Calculated properties

formula; symmetry; case; functional; remark; result
beta-Ga₂O₃ (C2/m) containing 1.6×10²¹ lead atoms per cubic centimeter in place of 4.17% of its gallium atoms; -; charge-neutral periodic doping, site bonded to 6 oxygen atoms, cell fixed to the undoped r2SCAN lattice, dopant site symmetry m, no spin-orbit interaction; HSE06 on r2SCAN geometries; "not checked against measurements; another form is close in energy, and other methods may prefer it"; "v_doped/v_undoped (conduction band velocity, supercell folding corrected, at the filling level for one electron per dopant) 0.94; unfolded conduction-band spectral weight at the Fermi level expected for one electron per dopant 77 %; Pb character of the conduction band at the Fermi level corresponding to one electron per dopant 4.3 %; projected weight of the undoped conduction band on the atom to be replaced, at the level one electron per dopant would reach 2.1 %"
am-HfO₂ with a surface F concentration of 6.7 at./nm²; -; "Si atom (in Cl5Si2; bonded to 2 Cl and Si, and to F of the surface) of reacted Si2Cl6 (split into Cl5FSi2 (with F from the slab, on Hf) and Cl (on Hf)), adsorbed at a surface density of 0.84 × 10¹⁴ per cm²"; HSE06 ΔSCF on r2SCAN+rVV10 geometries; "not checked against measurements; one small patch, and a learned potential made the glass; the surface is metastable, as it has a lower form; other products may be lower"; ΔBE(Si 2p3/2) vs. Si bonded to 3 Cl and Si in Si₂Cl₆(g) 0.22 eV
gaseous RuH2Cl2; -; name: dichlorodihydridoruthenium; G0W0@ωB97X-D3(BJ)//ωB97X-D3(BJ); not checked against measurements; "E_B of occupied level 13 (numbered from the HOMO, degenerate levels grouped) 14.9 eV; E_B of occupied level 14 (numbered from the HOMO, degenerate levels grouped) 24.7 eV; E_B of occupied level 15 (numbered from the HOMO, degenerate levels grouped) 25.2 eV"
reaction CuI* → Cu* + I* on Al-terminated θ-CuAl₂(001) precovered with 3.4 CH₃CH(CH₂)CH₃ per nm²; -; cell cross-section 1.46 nm^2; harmonic transition-state theory on r2SCAN+rVV10//rev-vdW-DF2; "the same calculation in rev-vdW-DF2 missed its lab check on clean surfaces' barriers; the surface itself rearranges; DFT didn't follow the whole path"; "log10 of the forward rate coefficient in s⁻¹ at 200 °C 9.8; log10 of the forward rate coefficient in s⁻¹ at 300 °C 10.2; log10 of the forward rate coefficient in s⁻¹ at 400 °C 10.5; base-10 logarithm of the per-site reverse rate constant in s⁻¹ at 300 °C and unit coverages 7.7; log₁₀ of the reaction probability per gas-surface collision at 300 °C, without blocking by the layer 0.0"
polar orthorhombic (Pca21) ZrO₂ with Al on 12.5% of the cation sites and compensating vacancies on 3.12% of the O sites; -; Zr₂₈Al₄O₆₂ SQS supercell, one configuration, matched to the polar phase's (001) plane at 0% biaxial strain, own lowest-energy orientation; r2SCAN+rVV10; the best-oriented polar phase is strongly distorted; "mean q_B(Al) 2.59 e; mean q_B(Zr) 2.68 e; mean q_B(O) -1.38 e"
tantalum nitride; P6̄m2; chlorine trapped by the nitrogen vacancy; r2SCAN+rVV10 on rescaled r2SCAN geometries; "not checked against measurements; the small cell strains the interstitial, raising its energy"; "log10 of the vacancy-to-host-atom ratio at which half of the chlorine is trapped at 100 °C -117.1; log10 of the vacancy-to-host-atom ratio at which half of the chlorine is trapped at 400 °C -64.7; log10 of the vacancy-to-host-atom ratio at which half of the chlorine is trapped at 800 °C -40.4"
interstitial hydrogen near the 4H-SiC(11̄00)/SiO₂ interface; -; 5.6 Å into the 4H-SiC from interface 2, bonded to 1 C at charge +1, bonded to 4 Si at charge -1; r²SCAN; "one site in one model; a metastable level in HSE06; the same calculation in HSE06 missed its lab check"; "(+1/0) charge transition level above the VBM of 4H-SiC 1.92 eV; (0/-1) charge transition level above the VBM of 4H-SiC 0.77 eV"
heavily S-doped InN (P6₃mc) at a doping level of 4.5×10²⁰ cm⁻³ (1.39% of N replaced); -; periodic charge-neutral doping, pristine r2SCAN lattice constants, SOC not included; TASK on r2SCAN geometries; not checked against measurements; Fermi energy E_F above the conduction-band minimum (CBM) 1.167 eV
cubic yttrium oxide; Ia3̄; Si-Zr pair (Si_Y–Zr_Y), charge 0, C1 symmetry, local vibrational mode: the 2nd highest of 3, mainly a stretch of O-Si; r²SCAN; -; "KE(O)/KE(mode) for O at 1.70 Å from defect Si (higher ratio of 2 such atoms) 0.55; kinetic energy distribution (KED) fraction for the Si atom in the defect 0.35; kinetic energy distribution (KED) fraction for the more weakly contributing of 2 O atoms located 1.70 Å from the defect Si 0.02; angular deviation from ⟨100⟩ of the motion of the silicon atom in the defect 25 °"
centrosymmetric orthorhombic (Pbcn) HfO₂ with Ba dopants on 6.25% and Ta dopants on 12.5% of the metal sites; -; no applied stress, one SQS realization with cell contents Hf₂₆Ta₄Ba₂O₆₄; r2SCAN+rVV10; not checked against measurements; "smallest of the three pseudocubic lattice parameters 4.930 angstrom; intermediate-length cell edge in the pseudocubic setting 5.229 angstrom; longest edge of the pseudocubic cell 5.671 angstrom"
reaction Ru(acac)2* → Ru(acac)* + acac* on Al-terminated RuAl(100) precovered with 7.4 Al per nm²; -; 1.61 nm² cell, acac: acetylacetonate; rev-vdW-DF2; "this method missed its lab check on clean surfaces' barriers; the clean surface was searched harder than the layer; it binds differently on the clean surface; the clean surface's cell may differ in width"; transition-state energy relative to that on the clean surface, both referenced to the gas phase -0.51 eV
reaction N2H4* → 2 NH2* on Ir(111) precovered with 1.9 hfac per nm²; -; 1.61 nm² cell, hfac: hexafluoroacetylacetonate; rev-vdW-DF2; "not checked against measurements; the layer rearranges into a higher form than its reference, and a lower one may exist"; ΔE_r (each adsorbed species calculated separately) -0.75 eV